First-principles data

formula & space group & system & functional & result & expt. \\
\hline
Mo3 N4 Nb1 & P4/mmm, #123 & - & r²SCAN & formation energy -0.35 eV per atom & - \\
C1 N3 Ti4 & P4/mmm, #123 & - & PET-OMAD-S (machine-learned potential) & formation energy -1.73 eV per atom & - \\
Ag2InAu & P4/mmm & - & PBEsol & elastic constant C13 95.78 GPa; elastic constant C33 135.1 GPa; elastic constant C44 34.02 GPa; Drude plasma energy (mean over directions) 8.315 eV; Drude plasma energy (in the basal plane) 8.541 eV; Drude plasma energy (along c) 7.844 eV & - \\
Al2 As2 In1 N1 & I-4m2, #119 & (001)-plane biaxial strain: +1% & PBEsol & energy relative to the unstrained cell 1.483 meV/atom; mean in-plane stress, positive in tension 1.276 GPa & - \\
beta-SiC & - & -2.4% strain applied along the [110] axis & HSE06@PBE & calculated smallest direct gap 5.506 eV & unstrained SiC (3C, F-43m): smallest direct gap 6.0 eV (298 K) \\
C2 Si1 Ti1 & P-4m2, #115 & (110) biaxial strain, ε$_{∥}$ = +2%, ε$_{⊥}$ = 0 & BLYP & electron effective mass 0.53 electron masses & - \\
CsCl & P63/mmc & - & PBE+D3 & calculated smallest direct gap 4.446 eV & CsCl (Pm-3m): band gap 8.3 eV \\
Re & Fm-3m & - & PBEsol & bulk modulus 392 GPa & Re (phase not stated): bulk modulus 370.7 GPa (single crystal, 73 K, Reuss value from single-crystal elastic constants) \\